According to RPBE, Fe6 cluster on Ir(111) (most favorable adsorption geometry found, cluster unreacted with the surface) (remark: the same calculation in r2SCAN+rVV10 missed its lab check; its magnetic state differs between methods) has a binding energy per atom against isolated adatoms (positive if bound) of 0.17 eV, an energy to detach one atom as an isolated adatom of 0.31 eV, an energy per atom relative to the bulk metal of 0.31 eV, a binding energy per atom against free atoms (positive if bound) of 3.96 eV, an energy to split into adsorbed clusters of 4 and 2 atoms of 0.59 eV and an energy to split into adsorbed clusters of 3 and 3 atoms of 0.66 eV.
According to DFT-PBEsol, an C interstitial at the Σ5 (310)/[001] symmetric tilt GB in Cu3Au-type Al₃Sc (solute concentration at the boundary of 1 atom/1.06 nm²) (remark: not checked against measurements) has a Rice-Wang change in the work of separation per solute atom (negative if embrittling) (solute left where the cleavage finds it) of 0.04 eV.
At the r2SCAN on HSE06 geometries level, Cd on Ga's site next to Fe on Ga's site in wurtzite GaN (P63mc) (charge 0, spin 2, about C1 symmetry, nucleus: N with 3 Ga at 1.95 to 1.97 Å and 1 Fe at 1.96 Å, 1.96 Å from the atom with the most spin) (remark: in a test radical the isotropic part was over 25% off the all-electron value) shows an isotropic ¹⁴N hyperfine coupling a of 8.54 MHz and an axial ¹⁴N hyperfine coupling b (A∥ = a + 2b) of 1.48 MHz.
At the B2GP-PLYP-D3(BJ)//ωB97X-D3(BJ) level, the ion-pair process e⁻ + MoCl₅(NiPr₂)(g) → MoCl₅⁻(g) + NiPr₂⁺(g, rearranged) + e⁻ (remark: not checked against measurements) shows a thermochemical threshold energy at 0 K of 1.79 eV.
According to RPBE ΔSCF on r2SCAN+rVV10 geometries, an O atom (in C6H5CoO; bonded to C, and to 3 Ti of the surface) of the adsorbed product of the step CoCp(CO)2 → Co(C5H5)(CO)* + CO* on bare Ti(0001) (coverage 0.84 per nm²) (remark: not checked against measurements; the product may have lower forms) has a core-level O 1s binding-energy shift (relative to O bonded to C in gaseous CoCp(CO)2, after adding the adsorbate-free surface's work function) of -2.42 eV.
At the DFT-r2SCAN level, In migration by the vacancy mechanism in Nb2N (P-31m) (on Nb's site, paired with a vacancy of Nb) shows a Bader charge of In (at the transition state) of 0.11 e, a magnetic moment of In (at the transition state) of 0 μB, a relaxation volume (at the transition state) of 2.8 Å³, a shortest In-N distance (at the transition state) of 2.31 Å and a shortest In-Nb distance (at the transition state) of 2.78 Å.
According to PBEsol ΔSCF on r2SCAN+rVV10 geometries, an N atom (bonded to 2 C and Ta, and to Mo of the surface; one of 3 alike) of intact adsorbed Ta(NMe2)5 on adsorbate-free Mo (110) facet (θ = 0.89 nm⁻²) (remark: not checked against measurements; partly dissociated, with a bond stretched by over 18%; at best metastable, as a reacted form is lower) has a core-level N 1s binding-energy shift (relative to N bonded to 2 C and Ta in gaseous Ta(NMe2)5, a mean over 5 such atoms, after adding the adsorbate-free surface's work function) of 0.39 eV.
At the r2SCAN ΔSCF on r2SCAN+rVV10 geometries level, an O atom (in C9H17N2O3Zr; bonded to C and O; accepting an H bond from O; one of 2 alike) of the adsorbed product of the step O-Zr(C5H5)(NMe2)2* + O3 → O-Zr(NMe2)2(C5H5O3)* (earlier: ZrCp(NMe2)3 binds at O-H and loses NMe2 as HNMe2) on silanol-terminated SiO₂ (α-cristobalite, (101) face) with 4.9 single ≡Si–OH sites per nm² (θ = 0.61 nm⁻²) (remark: its lab check passed, but had no case like this; the product may have lower forms; less sure, as electrons probably drifted into a level that the hole pulls down) shows a core-level O 1s binding energy (from the vacuum level of the adsorbate-free surface, calibrated to one measured line) of 539.28 eV, a core-level O 1s binding-energy shift (relative to the substrate's own line) of 1.31 eV and a final-state (screening) part of the O 1s shift (relative to the substrate's own line) of -1.03 eV.
At the r2SCAN with semicore states level, an O atom (bonded to 1 In, 2 Ga and 1 Zn at 1.85 to 2.24 Å) in amorphous multicomponent oxide with In, Ga and Zn cations in a mole ratio of 1:4:1 (quenched, defect-free, sample ID 3) (remark: such values missed their lab check; a learned potential made the glass) shows a quadrupole coupling C_Q of ¹⁷O of -2.02 MHz.
At the DD-RSH-CAM level, the Ni_{Ti} defect in anatase TiO₂ (I4₁/amd, tetragonal) (remark: this charge state isn't settled) shows a displacement of the Ni atom from the lattice site (charge +4) of 0.40 Å.
According to optB88-vdW//rev-vdW-DF2, H abstraction from (CH₃)₂NNH₂* forming CH₃N(CH₂)NH₂* and H* on Ru(0001) functionalized with 2.5 acac per nm² (1.59 nm² cell, acac: acetylacetonate) (remark: the same calculation in rev-vdW-DF2 missed its lab check on clean surfaces' barriers) has an activation barrier from the adsorbed reactant of 0.56 eV.
At the DFT-HSE06 level, V_O defect in the interface region of HfSiO₄ on Si(001) (7.4 Å into amorphous HfSiO₄ from interface 2, the lower Si(001) face against HfSiO₄, site bonded to 1 Hf + 1 Si) (remark: one site in one model; not converged with the cell's size; a lower structure may be missing; this method missed its lab check) shows an effective correlation energy U (charge +1) of -0.50 eV.
At the LAK on r2SCAN geometries level, a Ga atom (bonded to 4 O; 3.81 Å from the defect) at an O vacancy holding one H (charge -1; as H on metal; the missing O was bonded to 3 Ga; nearest metals Ga at 1.6 Å, Ga at 1.7 Å, Ga at 2.2 Å, Zn at 3.3 Å and Ga at 3.5 Å) in amorphous oxide of Ga and Zn in the atomic ratio 2:1 (remark: such values missed their lab check; a learned potential made the glass; metals trap two of the electrons) shows a quadrupole coupling C_Q of ⁷¹Ga of -6.4 MHz.
According to DFT-HSE06, the Bᵢ defect in ordered In₀.₂₅Al₀.₇₅P (P-43m, cubic) (atomically ordered alloy) (remark: a lower state may be missing; a charge may not be stable; this method missed its lab check on levels) has an emission width at 300 K (hole capture at charge 0) of 0.24 eV.
According to TASK, V_O + N near the interface of a-Al₂O₃ on bixbyite In₂O₃(001) (in the bixbyite In₂O₃ region, d = 2.4 Å from interface 1) (remark: one site in one model; a metastable level in HSE06; the defect moves or rebonds away from this site; includes a wider rearrangement of the stack; the same calculation in HSE06 missed its lab check) has a transition level above valence band of bixbyite In2O3 (+3/+2) of 0.70 eV.
At the DFT-PBEsol level, a 3-atom Pt cluster on bare TiC(100) (lowest form found, unreacted with the surface) (remark: the same calculation in r2SCAN+rVV10 missed its lab check) shows a binding energy per atom against isolated adatoms (positive if bound) of 0.52 eV, an energy to detach one atom as an isolated adatom of 0.92 eV and an energy per atom relative to the bulk metal of 0.75 eV.
According to r2SCAN+rVV10, the short-circuited Mo(110)/Pca2_1-Hf₀.₅Zr₀.₅O₂(001)/Mo(110) heterostructure (8 cation layers thick, ordered cation sublattice, bcc Mo matched to the film's in-plane cell, single-domain model with abrupt interfaces, polarization taken relative to cubic fluorite, Nb-substituted first electrode plane at the top interface, polarization pointing away from that interface) (remark: not checked against measurements) has a shift of the top interface's electron barrier from the unmodified interface's of -0.52 eV.
At the DFT-r2SCAN level, tantalum-doped TiO₂ in the anatase (I41/amd) structure (Ta on 6.25% of Ti sites, 1.8×10²¹ Ta atoms per cm³) (without spin-orbit coupling, periodic arrangement of neutral dopant atoms, undoped bulk r2SCAN cell dimensions) (remark: the same calculation in HSE06 missed its lab check) shows an optical effective mass along c (undoped host with as many electrons in rigid bands) of 13.7 m_e and an optical effective mass perpendicular to c (undoped host with as many electrons in rigid bands) of 0.760 m_e.
According to DD-PBE0 on HSE06 geometries, the Ir_{Zr} defect in monoclinic ZrO₂ (P2₁/c, monoclinic) (charge 0, spin 1/2, about C1 symmetry, nucleus: Zr with 7 O at 2.05 to 2.26 Å, 3.2 Å from the atom with the most spin) has a net spin on the atom (in its Voronoi cell) of 0.002 electrons.
At the ωB97M-V//ωB97X-D3(BJ) level, the gas-phase dissociation YH(NMe2)2⁺ → YH(NMe2) + NMe2⁺ (rearranged) (remark: not checked against measurements) shows a dissociation energy at 0 K of 2.26 eV.
At the r2SCAN on HSE06 geometries level, the Ir_{Al} defect in alpha-Al₂O₃ (charge +1, spin 1/2, about C3 symmetry, nucleus: O with 3 Al at 1.85 to 2.01 Å and 1 Ir at 1.97 Å, 1.97 Å from the atom with the most spin, mean of 3 alike) shows a quadrupole coupling eQVzz/h of ¹⁷O of -4.77 MHz and a net spin on the atom (in its Voronoi cell) of 0.059 electrons.
At the PBEsol on HSE06 geometries level, the Y_{Sn} defect in tetragonal rutile SnO₂ (charge +1, spin 1, about C2v symmetry, nucleus: O with 2 Sn at 2.04 Å and 1 Y at 2.18 Å, 3.01 Å from the atom with the most spin, mean of 2 alike) (remark: not a gapped ground state in this method; the sign means little, as η is near 1) shows a quadrupole coupling eQVzz/h of ¹⁷O of 4.30 MHz.
According to rev-vdW-DF2//r2SCAN+rVV10, the reaction HF(g) → HF(surface, split or whole) on HF-adsorbed rutile GeO₂(110) (surface density 0.9 HF nm⁻², no preadsorbed species) (cell area 1.07 nm²) (remark: not checked against measurements; sensitive to the slab's thickness) has a mean reaction energy (from zero up to this coverage) of -1.60 eV.
At the DFT-r2SCAN level, Ir at the coincidence interface of Mo(001) with TiN(001) (most stable site, one solute atom per 0.79 nm², matched at 8:9 surface cells, rotated by 45°, TiN strained by -0.7% and -0.7%) (remark: an idealized interface, with no sites tried inside the TiN) shows a shortest Ir-Ti distance from the solute of 2.42 Å, a shortest Ir-Mo distance from the solute of 2.65 Å, a Bader charge of the Ir solute of -1.50 e, a Hirshfeld magnetic moment of the Ir solute of 0.00 μB and a Voronoi volume of the Ir solute of 15.1 Å³.
At the DFT-r2SCAN level, the F_{O}–F_{O} complex in sinoite (Si₂N₂O) (most favourable atomic arrangement for each defect charge) (remark: the pair may not be bound; not checked against measurements) shows a lowest principal value of the elastic dipole (positive if it expands the crystal) (charge +2, Fermi level at the valence band top) of -9.7 eV, a middle principal value of the elastic dipole (positive if it expands the crystal) (charge +2, Fermi level at the valence band top) of -1.2 eV and a highest principal value of the elastic dipole (positive if it expands the crystal) (charge +2, Fermi level at the valence band top) of 2.0 eV.
According to TASK on r2SCAN geometries, α-Ga2O3 (R-3c) with Ti on 6.25% of the Ga sites (2.6×10²¹ cm⁻³) (periodic array of neutral dopants, at the undoped r2SCAN lattice, site symmetry 1, no spin-orbit coupling) (remark: not checked against measurements; another form is close in energy, and other methods may prefer it; one dopant per cell can't show mixed charge states) has a number of free carriers per dopant in the host's bands of 0.00.
At the DFT-HSE06 level, the C_{O}–La_{Hf} complex in monoclinic HfO₂ (P2₁/c, monoclinic) (at the O site with 4 Hf neighbors (average distance 2.20 Å), spin moment 0 μB in the -1 charge state and 1 μB in the -2 charge state, with the -2 charge state in a metastable structure) (remark: a lower electronic state was found; from an extrapolated curve; such barriers missed their lab check, and real ones can be far lower) shows a classical capture barrier from the configuration-coordinate curves (electron capture at charge -1) of 0.13 eV and a Marcus capture barrier (electron capture at charge -1) of 0.03 eV.
At the r2SCAN+rVV10 level, the band of the antisymmetric N-H stretch of weakly hydrogen-bonded NH2 bonded to Hf and Si (the lower in wavenumber of 2 such; one mode per cell) at the reacting site after the step N-H* + N-HfCl3* → (N)2HfCl2* + HCl (earlier: HfCl4 binds at N-H and loses Cl as HCl) on β-phase Si₃N₄ (0001) surface with areal densities of 6.0 NH₂/nm² and 6.0 NH/nm² (simulation cell of 1.5 nm²) (remark: such values missed their lab check in r2SCAN+rVV10; the product may have lower forms) shows a harmonic wavenumber of 3491 cm-1 and a harmonic wavenumber with D in place of H of 2568 cm-1.
At the harmonic transition-state theory on RPBE//rev-vdW-DF2 level, H transfer to the surface (SiH₄* → SiH₃* + H*) on the Si-terminated NbSi₂(10-12) slab with a preadsorbed Cl layer of 9.1 atoms nm⁻² (A = 1.53 nm²) (remark: the layer has a lower arrangement that the search missed; the surface itself rearranges; the layer rearranges into a higher form than its reference, and a lower one may exist; the search may have missed a lower arrangement of the layer; may include a further rebuilding of the surface; the barrier may be far too high, as the top wasn't joined to the reactant; any barrier to entering the layer is left out; no saddle, as the path falls straight to the products) shows a log10 of the reaction probability per collision from the gas (300 °C, if the layer doesn't block it) of -11.3.
According to BEEF-vdW on rescaled rev-vdW-DF2 geometries, the Rh_Si defect 0.6 Å beneath the Co/Si-terminated (100) surface of CoSi (remark: the same calculation in rev-vdW-DF2 missed its lab check on pure metals) has a segregation energy (from the like site 4.4 Å deep, negative if this site is favored) of -0.61 eV.
At the r2SCAN+rVV10 level, a surface O atom (bonded to H and Ge, and to Mo of the adsorbate; donating an H bond to O; 0.1 Å below the adsorbate-free surface's top heavy atom) beside intact adsorbed MoO2Cl2 on OH/H-terminated Ge(100)-(2×1) (one of each per dimer, all OH on the same side of the dimer row) (θ = 0.78 nm⁻²) shows a bond length O-H of 0.98 Å, a bond length O-Ge of 1.87 Å, a bond length O-Mo (to the adsorbate) of 2.19 Å and a hydrogen-bond length from H to its acceptor (donated to O) of 2.00 Å.
At the HSE06 on r2SCAN geometries level, an O atom (bonded to 4 In; 2.74 Å from the defect) at an O vacancy (charge 0; the missing O was bonded to 4 In; nearest metals In at 1.7 Å, In at 2.0 Å, In at 2.5 Å, In at 2.9 Å and Zn at 3.7 Å) in amorphous In-Ga-Zn oxide (In:Ga:Zn = 10:1:1) (remark: such values missed their lab check; a learned potential made the glass) shows a quadrupole coupling C_Q of ¹⁷O of 3.80 MHz.